DFT results

Crystal, Space group, System, Theory, Remark, Result
Co8Ni2Pt, C2/m, -, hybrid DFT (HSE06), -, computed band gap 0.00 eV
Al5NP4, I-4, "neutral phosphorus vacancy, 30 atoms per supercell, pure elements as reference", vdW-DF-cx, doubtful: it includes the strain energy of another functional's geometry, formation energy 3.56 eV
AuGa, Pnma, -, DFT (r2SCAN), -, density of states within about 0.2 eV of the Fermi level 0.219 states/eV per atom
Mg2In7(10-11), P-31m, 8.4 Å slab, HSEsol, -, work function 3.98 eV
Co2Te2ClBr, Pmm2, "neutral antisite tellurium on the cobalt sublattice (next to 2 Br and 4 Te), 24 atoms per supercell, pure elements as reference", r2SCAN+rVV10, -, formation energy 1.50 eV
Pt2NiCu3, C2/m, -, GAM, -, density of states within about 0.2 eV of the Fermi level 0.560 states/eV per atom
La2AgCu(100), Pmn21, 9.4 Å slab, DFT (r2SCAN), -, surface energy 0.95 J/m²
TiAuAl(110), I4mm, 6.2 Å slab, DFT (PBEsol), -, surface energy 1.65 J/m²